AlCl₃(ads) on (Al,Ni)-terminated NiAl(110) with CO(ads) already present at 8.5 nm⁻², in-plane cell area 0.94 nm² by optB88-vdW//rev-vdW-DF2 (remark: a rough estimate, and no saddle; the path's top lies elsewhere) => E_pen through the adlayer (relative to the gas phase) 0.48 eV
Ti(CH₃)Cl₃ on Si-terminated C54 TiSi₂(111) with 17.6 preadsorbed H atoms per nm², in-plane cell area 1.36 nm² by r²SCAN+rVV10//rev-vdW-DF2 (remark: the layer has a lower arrangement that the search missed; the search may have missed a lower arrangement of the layer; may include a further rebuilding of the surface; a rough estimate, and no saddle; the path's top lies elsewhere) => E_pen through the adlayer (relative to the gas phase) 0.11 eV
H2 adsorbed on Rh(211) precovered with 2.2 acac per nm², 1.78 nm² cell, acac: acetylacetonate by optB88-vdW//rev-vdW-DF2 (remark: a rough estimate, and no saddle) => E_pen through the adlayer (relative to the gas phase) 0.19 eV
WBr₅ on Si-terminated tetragonal WSi₂(112) in the presence of preadsorbed chlorine (6.4 × 10¹⁴ atoms/cm²), in-plane cell area 1.24 nm² by rev-vdW-DF2 (remark: the layer has a lower arrangement that the search missed; may include a further rebuilding of the surface; a rough estimate, and no saddle) => E_pen through the adlayer (relative to the gas phase) 0.19 eV
H2 adsorbed on Al/Sc-terminated Al3Sc(111) precovered with 6.0 I per nm², 1.16 nm² cell by r²SCAN+rVV10//rev-vdW-DF2 (remark: a rough estimate, and no saddle) => E_pen through the adlayer (relative to the gas phase) 0.25 eV
Si₃H₈/TaSi₂(101̄2) (Si termination, CH₃O precoverage 7.9 nm⁻²), in-plane cell area 1.53 nm² by rev-vdW-DF2 (remark: the layer has a lower arrangement that the search missed; the search may have missed a lower arrangement of the layer; may include a further rebuilding of the surface; a rough estimate, and no saddle; the path's top lies elsewhere) => E_pen through the adlayer (relative to the gas phase) 2.13 eV
MoO2Br2 adsorbed on Si-terminated tetragonal MoSi2(112) precovered with 5.6 I per nm², 1.24 nm² cell by rev-vdW-DF2 (remark: the search may have missed a lower arrangement of the layer; a rough estimate, and no saddle) => E_pen through the adlayer (relative to the gas phase) 0.17 eV